Calculations on the product complex of the gas-phase oxygen transfer IrCp + N2O → IrOCp + N2 (spin triplet) with ωB97X-D3(BJ) yield an entropy at 298 K and 1 bar relative to the separated reactants of -154.9 J/(mol K), a Ir-N distance (shorter additional bond between the two reactants) of 1.98 Å, a Ir-N Mayer bond order (shorter additional bond between the two reactants) of 0.67, a Ir-N distance (longer additional bond between the two reactants) of 3.08 Å, a Ir-N Mayer bond order (longer additional bond between the two reactants) of 0.13 and a total Hirshfeld charge on the first reactant's atoms of 0.23 e.
Calculations on Pt on N's site in TiTaN2 (space group I41/amd) (an ordered alloy) with DFT-r2SCAN (remark: not checked against measurements) yield a solution energy (against bulk Pt and N2) of 5.96 eV.
Calculations on the reaction P=O + H2 → P(H)-OH of one molecule with one P=O bond in PSG with a 1:8 P:Si atomic ratio (modeled as Si32P4O74) (attack on P with 4 O ligands, at one double bond of length 1.45 Å selected for a low TS, its O attached to 1 P) with r²SCAN on r²SCAN+rVV10 geometries (remark: the same calculation in r2SCAN+rVV10 missed its lab check on reaction energies; the glass is a bond-switching model) yield a reaction energy (from the free gas and the empty glass, negative if favourable) of 0.64 eV.
Calculations on platinum substituting for magnesium (Pt_Mg) in MgO (charge 0, spin 1, about Oh symmetry, nucleus: Mg with 6 O at 2.02 to 2.11 Å, 4.25 Å from the atom with the most spin, mean of 6 alike) with DFT-HSE06 yield a quadrupole coupling eQVzz/h of ²⁵Mg of -3.32 MHz, a field-gradient asymmetry η of 0.00, a net spin on the atom (in its Voronoi cell) of 0.008 electrons, a net s spin on the atom (in its PAW sphere) of 0.002 electrons, a net p spin on the atom (in its PAW sphere) of 0.002 electrons and a net d spin on the atom (in its PAW sphere) of 0.001 electrons.
Calculations on the insertion reaction SiHCl3 + GeH2 → GeH3SiCl3 in the gas phase with r²SCAN-D4//ωB97X-D3(BJ) yield a reaction enthalpy at 298 K of -193.7 kJ/mol.
Calculations on an O atom (bonded to 1 In and 3 Zn; 2.96 Å from the defect) at an O vacancy with one H 3.5 Å away (charge -1; as H on metal; the missing O was bonded to 1 In and 3 Zn; the metals nearest to the vacant site are Zn at 1.5 Å, Zn at 2.0 Å, Zn at 2.1 Å, In at 2.1 Å and In at 3.5 Å) in amorphous oxide of In and Zn in the atomic ratio 1:3 with DFT-r2SCAN (remark: such values missed their lab check; a learned potential made the glass; it may ionize in a larger cell; metals trap two of the electrons, and in HSE06 such forms are almost never as stable as charge +1) yield a quadrupole coupling C_Q of ¹⁷O of -2.70 MHz and a field-gradient asymmetry η of 0.11.
With r²SCAN + T-matrix and Boltzmann transport, we obtain for arsenic substituting for indium (As_In) in ZnInGaO4 (space group R3m) (ordered model, q = +2, n_def = 1×10²⁰ cm⁻³, without phonon-carrier scattering) (remark: this method missed its lab check on dopants that give free carriers; the defect's scattering is probably a little low; the real, disordered material conducts heat much less well) a lattice thermal conductivity at 300 K (along c) of 15.2 W/(m K).
Calculations on an O atom (neighbours Zn at 1.88 Å (which has 4 O), In at 2.10 Å (5 O), In at 2.14 Å (6 O); 2.38 Å from the defect) at an O vacancy with one H 3.4 Å away (charge -1; as H on metal; the missing O was bonded to 2 In, 1 Ga and 1 Zn; the metals nearest to the vacant site are In at 1.9 Å, In at 1.9 Å, In at 2.5 Å, Zn at 2.5 Å and Ga at 3.3 Å) in amorphous InGaZnO_x (In/Ga/Zn molar ratio 3/1/1) with HSE06 on r²SCAN geometries (remark: such values missed their lab check; a learned potential made the glass; metals trap two of the electrons, and in HSE06 such forms are almost never as stable as charge +1) yield a quadrupole coupling C_Q of ¹⁷O of 5.75 MHz and a field-gradient asymmetry η of 0.39.